Simulation summary

K2Pt [Fm-3m]
functional: r2SCAN meta-GGA
computed direct band gap: 1.632 eV

CdTiO3 [Pmc21], gallium substituting for cadmium (site 1 of 2), 1 out of 8
functional: r2SCAN meta-GGA
average distance from the dopant site to its 8 nearest neighbors: 2.385 angstrom
volume change per atom: -1.047 %